When trigonal HfSnS4 (space group P-3m1, trigonal) (+1.5% biaxial strain in the (0001) plane) is calculated with PET-OMAD-S+D3(BJ) (machine-learned potential), the E_strained − E_unstrained is 4.514 meV per atom and the average in-plane stress (σxx + σyy)/2 (tensile > 0) is 2.301 GPa.
We ran HSE on tetragonal RbK2ReO4 (space group I-4, tetragonal) and found that its formation enthalpy is -1.65 eV atom⁻¹.
When trigonal Sn2S2SeTe (space group P3m1, trigonal) (-1% uniaxial strain along [1-100]) is calculated with r²SCAN+rVV10, the density of states within about 0.2 eV of the Fermi energy is 0.189 states/eV per atom.
When monoclinic Na2MgSnTe4 (space group P2/m, monoclinic) is calculated with GGA-PBEsol (remark: without LO-TO splitting), the highest Γ-point phonon frequency is 221 cm⁻¹.
When CuZn2Ge (space group Pmm2) is calculated with HSE, the V/N is 15.2 A^3/atom.
We ran rigid-ion Morse (force field) on orthorhombic BaCa2O3 (space group Immm, orthorhombic) (remark: without LO-TO splitting) and found that its highest Γ-point phonon frequency is 564 cm⁻¹.
When orthorhombic CaPbHf2O6 (space group Imm2, orthorhombic) is calculated with GGA-PBEsol (remark: without LO-TO splitting), the highest Γ-point phonon frequency is 789 cm⁻¹.
We ran GGA-PBEsol on Mg2Hg2SeTe3 (space group P-4m2) and found that its V/N is 32.5 A^3/atom.
We ran HSE06+BSE on orthorhombic SiH3I (space group Cmc2_1, orthorhombic) (at 4 GPa) and found that its binding energy Eb of the lowest-energy direct exciton is 0.632 eV, its E_opt (first bright exciton) is 4.368 eV and its refractive index at 589 nm including excitonic effects is 2.281.
We ran GGA-PBEsol on rhombohedral CsTlBa2Br6 (space group R3, rhombohedral) and found that its formation enthalpy is -1.95 eV atom⁻¹.
We ran GGA-PBEsol on full-Heusler ZrRu2Sn (+1% biaxial strain in the (001) plane) (remark: without LO-TO splitting) and found that its highest Γ-point phonon frequency is 214 cm⁻¹.
When tetragonal CaZnBi (space group I4/mmm, tetragonal) is calculated with PET-OMAD-S (machine-learned potential), the wavenumber of the lowest-lying optical phonon at the Brillouin zone centre (negative if imaginary) is -37.06 cm⁻¹.